1. Hf₂CoSn (space group P2₁/m): SevenNet-0 (machine-learned potential) (remark: doubtful: it relaxed to a cell whose proportions differ from the given one's by over 8%) lowest zone-centre optic mode frequency (negative when imaginary) 37.51 cm⁻¹
2. Ti₂Se₃ (space group R3̄c): DFT-PBEsol lowest zone-centre optic mode frequency (negative when imaginary) 85.75 cm⁻¹
3. Ba2SrS3 (space group P-3m1): AM05 lowest zone-centre optic mode frequency (negative when imaginary) 66.61 cm⁻¹
4. In₃Te₂ (space group R3̄m): DFT-PBEsol lowest zone-centre optic mode frequency (negative when imaginary) 60.94 cm⁻¹
5. SrPtZn (space group Pnma): DFT-PBEsol lowest zone-centre optic mode frequency (negative when imaginary) 51.17 cm⁻¹
6. Rh₂In₃ (space group P3̄m1): DFT-PBEsol lowest zone-centre optic mode frequency (negative when imaginary) 105.0 cm⁻¹
7. FeCoPt (space group I4mm): MACE-MPA-0 (machine-learned potential) lowest zone-centre optic mode frequency (negative when imaginary) 114.8 cm⁻¹
8. Co₂NiCu (space group P3m1): EAM (force field) lowest zone-centre optic mode frequency (negative when imaginary) 88.93 cm⁻¹
9. Ru2IrO6 (space group P-3m1): SevenNet-l3i5 (machine-learned potential) lowest zone-centre optic mode frequency (negative when imaginary) 120.7 cm⁻¹
10. Ru₅Co₃ (space group P3m1): PET-OMat-S (machine-learned potential) lowest zone-centre optic mode frequency (negative when imaginary) 62.46 cm⁻¹
11. Hf₂ZrNi (space group Pnma): PET-OMat-S (machine-learned potential) lowest zone-centre optic mode frequency (negative when imaginary) 53.83 cm⁻¹
12. FeCo₄ (space group P3̄m1): EAM (force field) lowest zone-centre optic mode frequency (negative when imaginary) 40.12 cm⁻¹